DFT results

Within DFT-PBEsol, Pt5AlSi [P4/mmm, no. 123] is found to have a K0 of 242 GPa.